r2SCAN+U gives Cu₃ZnV₄O₁₄ (P1, triclinic) a ΔHf of -1.9 eV per atom.